- Ga3Sn5 (No. 123): r2SCAN interband ε2 (3 eV) 7.2, interband ε2 (5 eV) 2.2
- Hf2PdPt3 (No. 99): r2SCAN interband ε2 (0.5 eV) 30, interband ε2 (0.75 eV) 22, interband ε2 (1 eV) 18, interband ε2 (1.25 eV) 22, interband ε2 (1.5 eV) 17, interband ε2 (2 eV) 11
- Mg3Ni2Sn2 (No. 166): r2SCAN interband ε2 (0.5 eV) 47, interband ε2 (0.75 eV) 16, interband ε2 (1 eV) 9.1, interband ε2 (1.25 eV) 13, interband ε2 (1.5 eV) 22, interband ε2 (2 eV) 20
- Ru2Si (No. 139): r2SCAN interband ε2 (0.5 eV) 54, interband ε2 (0.75 eV) 34, interband ε2 (1 eV) 26, interband ε2 (1.25 eV) 23, interband ε2 (1.5 eV) 27, interband ε2 (2 eV) 28
- Sr2InSi2 (No. 127): r2SCAN interband ε2 (3 eV) 12, interband ε2 (5 eV) 6.0
- MgAg2Ga5 (No. 55): r2SCAN interband ε2 (3 eV) 10, interband ε2 (5 eV) 2.4
- Ca2Cu2Zn15 (No. 166): r2SCAN interband ε2 (0.5 eV) 141, interband ε2 (0.75 eV) 73, interband ε2 (1 eV) 51, interband ε2 (1.25 eV) 32, interband ε2 (1.5 eV) 26, interband ε2 (2 eV) 18
- Sn6SbSe3S2 (No. 12): r2SCAN+rVV10 interband ε2 (0.5 eV) 33, interband ε2 (0.75 eV) 20, interband ε2 (1 eV) 19, interband ε2 (1.25 eV) 21, interband ε2 (1.5 eV) 28, interband ε2 (2 eV) 37
- LaBiS (I4/mmm): r2SCAN+rVV10 interband ε2 (0.5 eV) 2.6, interband ε2 (0.75 eV) 8.1, interband ε2 (1 eV) 6.0, interband ε2 (1.25 eV) 4.2, interband ε2 (1.5 eV) 3.5, interband ε2 (2 eV) 5.6
- TiPt3Ga (No. 15): r2SCAN interband ε2 (3 eV) 20, interband ε2 (5 eV) 9.7
- PdAgSn2 (No. 164): r2SCAN interband ε2 (0.5 eV) 48, interband ε2 (0.75 eV) 59, interband ε2 (1 eV) 45, interband ε2 (1.25 eV) 35, interband ε2 (1.5 eV) 30, interband ε2 (2 eV) 13
- Y2AgAl8 (No. 123): r2SCAN interband ε2 (3 eV) 21, interband ε2 (5 eV) 7.3